NaGaBr2Cl2 (space group Cmcm) | DFT-HSE06 | computed band gap 4.38 eV
orthorhombic TiH2(BH4) (space group Pban, #50) | DFT-PBE | net moment 0.00 μB per atom
rhombohedral NaInS2 (space group R-3m, #166) | an optimally tuned hybrid (PBE-based, with a spin-orbit correction) | computed excess of the least direct gap over the band gap, by the optimally tuned hybrid 0.23 eV
NaAl(CO3)2 (space group R-3) | DFT-HSE06 | computed band gap 6.85 eV